Calculated properties

We ran r2SCAN on Ti2VN3 (Immm) and found that its computed Eg is 0.00 eV.
When CaLu2HfSe6 (Cmcm) is calculated with HSE06, the computed Eg is 2.01 eV.
When OsCd2O6 (P42/mnm, tetragonal) is calculated with HSE06, the computed Eg is 1.40 eV.
We ran r2SCAN on HgIn15O24 (P1) and found that its computed Eg is 0.58 eV.